Al (Fm-3m, no. 225), cleavage fracture on a (111) plane decorated with Os_Al substitutional defects, 3.63 Os per nm² or 1 per 4 primitive cells of the plane, neutral cell, cut between atomic planes 2.30 Å apart by r2SCAN (remark: not checked against measurements) -> change in work of separation per Os solute atom vs. the undoped crystal, without surface relaxation 0.82 eV, theoretical cohesive strength for rigid-block separation 17.6 GPa, relative shift of the maximum traction from the pure-crystal value 29.0 %